First-principles data

Ga-on-Si substitutional defect near the amorphous SiO₂/amorphous InGaZnO₄ heterointerface, 1.3 Å into the amorphous SiO2 from interface 1, at a site bonded to 4 O
functional: TASK
remark: one site in one model; shallow levels aren't counted
Fermi-level-independent charge state in the band gap of amorphous InGaZnO₄: -1 e

Ta-on-Al substitutional defect near the amorphous Al₂O₃/amorphous InGaZnO₄ heterointerface, 0.4 Å into the amorphous Al2O3 from interface 2, at a site bonded to 4 O
functional: HSE06
remark: one site in one model; shallow levels aren't counted; includes a wider rearrangement of the stack
Fermi-level-independent charge state in the band gap of amorphous InGaZnO₄: 2 e